Simulation summary

| crystal | symmetry | case | theory | remark | result |
|---|---|---|---|---|---|
| HfTa2VC3 | R3m | point defect Vac_C^{0} (next to 6 Ta), supercell of 28 atoms | DFT-LDA | - | density of states within about 0.4 eV of the Fermi energy 0.561 states/eV per atom |
| SrPdSn3 | I4mm | neutral Sn vacancy (9-fold site), 25-atom cell, from the pure elements | hybrid DFT (HSE06) | doubtful: it includes the strain energy of another functional's geometry | energy of formation 1.20 eV |
| La6Sn2Te3S | P-1 | point defect H_i^{0}, 36-atom supercell, referenced to the pure elements | DFT (PBEsol) | - | energy of formation -0.31 eV |
| V5RhPt4 | P4/mmm | - | PET-OMat-S (machine-learned potential) | - | volume 14.1 Å^3/atom |
| FeCoZn | - | (110)-cut slab, approximately 10 Å thick, with Ir on the outermost Co sites | hybrid DFT (HSE06) | - | vacuum work function 4.99 eV |
| Ti4Rh3 | R-3 | point defect V_Ti^{0} (next to 8 Ti), supercell of 28 atoms | DFT (r2SCAN) | - | mean outward NN displacement Δr around the defect -0.067 Å; maximum host-atom displacement 0.071 Å |
| WCoPt2 | I4/mmm | - | DFT-LDA | doubtful: it includes the strain energy of another functional's geometry | ΔEf -0.20 eV per atom |
| Cu2MoCl6 | - | sheet | DFT (PBEsol) | - | vacuum work function 5.54 eV |